Calculated properties

compound & symmetry & case & method & remark & result \\
\hline
beta-Si3N4 & P63/m & Tc on Si's site, net spin 3 μB at charge -4 and 2 μB at charge -5 & DD-r2SCAN & one charge is never the lowest (negative U); an unsure charge correction; such values missed their lab check & emission width at 0 K (electron capture at charge -4) 0.51 eV; emission width at 0 K (hole capture at charge -5) 0.52 eV \\
beta-Ga2O3 & C2/m & Co on Ga's site, on the Ga site with 6 O neighbours at a mean 2.00 Å, net spin 2 μB at charge 0 and 3 μB at charge -1, in a metastable form at charge 0 & DD-r2SCAN & a lower electronic state was found; the host also self-traps holes; from an extrapolated curve; such barriers missed their lab check, and real ones can be far lower & classical capture barrier from the configuration-coordinate curves (hole capture at charge -1) 0.45 eV \\
amorphous Si$_{2}$N$_{2}$O surface with 1.7 NH$_{2}$/nm², 3.4 OH/nm² and 3.4 NH/nm² & - & etch step (*NH)(*O)SiF2 + HF(g) → (*O)SiF3···*NH2 (HF adding across the Si-N back bond, with a neighbouring group of the surface as the proton's relay; once the site has reacted with 1 HF), on the Si atom with Si–F (1.58, 1.60 Å), Si–O (1.62 Å) and Si–N (1.68 Å) bonds in the starting structure, 1.18 nm² per cell & HSE06-D3(BJ)//r2SCAN+rVV10 & one patch of a glass that a learned potential made; one site of one small amorphous model; the surface is metastable, as it has a lower form & calculated gap of the thin slab with its surface states (before the step) 5.14 eV; highest occupied level of the slab (before the step, relative to vacuum) -6.16 eV; lowest unoccupied level of the slab (before the step, relative to vacuum) -1.03 eV \\
cleavage of the Y–O bond by H$_{3}$PO$_{4}$ in water for the Y(OH)$_{2}$(H$_{2}$O)-OY(OH)$_{2}$(H$_{2}$O) cluster model of Y$_{2}$O$_{3}$ & - & 3 extra explicit H2O, [etchant] = 1 M, incoming ligand coordinates to the metal first & ωB97M-V/SMD//B3LYP-D4 & this method missed its lab check; the metal has fewer neighbors than in many solids, so may react far more easily than its film; the metal may hold too few waters; ωB97M-V's barriers on metals are below measured ones; forms with a further bridge, which can be much lower, were left out & gas-phase electronic part of the Gibbs energy barrier at 25 °C 90.4 kJ/mol; continuum solvation part of the Gibbs energy barrier at 25 °C -58.5 kJ/mol; zero-point part of the Gibbs energy barrier at 25 °C 10.3 kJ/mol; thermal enthalpy part of the Gibbs energy barrier at 25 °C -3.0 kJ/mol; entropic (-TΔS) part of the Gibbs energy barrier at 25 °C 7.6 kJ/mol \\